Formula  System  Functional  Remark  Result
α-cristobalite SiO₂(101) surface with 4.9 single silanol groups per nm²  band of the Ta-O stretch of OH bonded to Ta (one mode per cell) at the reacting site after the step Ta-O-H* + HfCl4 → Ta-O-HfCl3* + HCl (earlier: TaCl5 binds at O-H and loses Cl as HCl, then H2O replaces the grafted group's Cl with OH, releasing HCl (four times)), 1.6 nm² surface cell  rev-vdW-DF2  not checked against measurements; the product may have lower forms; less sure, as it couples to atoms that were held  IR intensity per cell with the field normal to the surface 46 km/mol
bare Mo(110)  band of the C-H stretch of CH3 bonded to Mo and Si (the higher in wavenumber of 2 such; 2 modes per cell) at the reacting site after the step SiMe3(NMe2) → SiMe3* + NMe2*, 1.1 nm² cell  r²SCAN+rVV10  not checked against measurements; the product may have lower forms  IR intensity per cell with the field normal to the surface 9.6 km/mol
Si(100)-(2×1), with one NH2 and one H on each dimer, and every NH2 on the same side of the row  band of the scissor of CH2 bonded to C and N (mixed with the antisymmetric deformation of CH3 bonded to C; 2 modes per cell) at the reacting site after the step N-H* + Hf(NEtMe)4 → N-Hf(NEtMe)3* + HNEtMe, 1.2 nm² cell  DFT (PBEsol)  not checked against measurements; the product may have lower forms; rough, from few k-points  in-plane IR intensity per cell (x + y) 1.5 km/mol
NH₂/NH-terminated β-Si₃N₄(0001) (6.0 NH₂ nm⁻², 6.0 NH nm⁻²)  band of the antisymmetric N-H stretch of NH2 bonded to Si (one mode per cell) at the reacting site after the step N-H* + Hf(NEtMe)4 → N-Hf(NEtMe)3* + HNEtMe, 1.5 nm² surface cell  rev-vdW-DF2  not checked against measurements; the product may have lower forms  IR intensity per cell with the field normal to the surface 0.8 km/mol
amorphous InGaZnO₄ surface with 6.9 OH groups per nm²  band of the rock of CH3 bonded to Si (the 3rd highest in wavenumber of 3 such; one mode per cell) at the reacting site after the step O-H* + SiMe3(NMe2) → O-SiMe3* + HNMe2, 1.2 nm² surface cell  DFT (PBEsol)  not checked against measurements; one small patch, and a learned potential made the glass; the product may have lower forms; rough, from few k-points  in-plane IR intensity per cell (x + y) 0.2 km/mol
adsorbate-free Ru(0001)  band of the C-H stretch of CH3 bonded to Ru and Si (the higher in wavenumber of 2 such; 2 modes per cell) at the reacting site after the step SiHMe3 → SiMe3* + H*, 1.0 nm² surface cell  DFT (PBEsol)  not checked against measurements; the product may have lower forms  IR intensity per cell with the field normal to the surface 2.3 km/mol
HfO₂(1̄11) (monoclinic, hydroxylated, terminal OH 2.3/nm², bridging OH 2.3/nm²)  band of the rock of CH3 bonded to Si (the 3rd highest in wavenumber of 3 such; one mode per cell) at the reacting site after the step O-H* + SiMe3Cl → O-SiMe3* + HCl, 1.3 nm² surface cell  r²SCAN+rVV10  not checked against measurements; the product may have lower forms  IR intensity per cell with the field normal to the surface 0.0 km/mol